Computed values

Calculations on one Ta atom filling a monovacancy 4.6 Å beneath the Nb(110) surface with BEEF-vdW on rescaled rev-vdW-DF2 geometries (remark: the same calculation in rev-vdW-DF2 missed its lab check on pure metals) yield an E_sub (Ta replacing Nb, solid Ta and Nb as references) of -0.02 eV.